Calculations on BiScO4 (space group P2/c) with r2SCAN+rVV10 yield a density of 7.04 g/cm³, an energy above competing phases of 18 meV/atom and a cohesive energy of 5.23 eV/atom.

Calculations on V4SiSb2 (space group I4/mcm) with DFT-PBEsol yield a density of 7.19 g/cm³, an energy above competing phases of 19 meV/atom and a states at Fermi level of 0.96 per eV per atom.